DFT results

## T-phase (P42/nmc) Hf0.5Zr0.5O2 (101) film with 6 layers of metal ions and vacuum on both sides, indexed on a 3.6 × 3.6 × 5.2 Å cell, Hf and Zr in alternate planes, bare, 1 Mg for Hf and 1 O vacancy per 45 Å² cell, dopants in the outermost cation layer
LDA on r²SCAN+rVV10 geometries results
remark: not checked against measurements; the doped film is only metastable
Mg solution energy with rocksalt MgO as source and monoclinic HfO2 as sink: 0.193 eV per Mg
doping-induced shift of the dopant-side vacuum level relative to the far-side vacuum level: -0.23 eV